r²SCAN run on BaZnSn (P63/mmc), 119Sn Mössbauer spectrum finished: Sn IS vs. CaSnO3 or SnO2 = 1.83 mm/s, electric quadrupole splitting at the tin nucleus = 0.62 mm/s, tin electric field gradient (V_zz) = -7.46 ×10²¹ V/m², Sn-site field-gradient asymmetry parameter = 0.00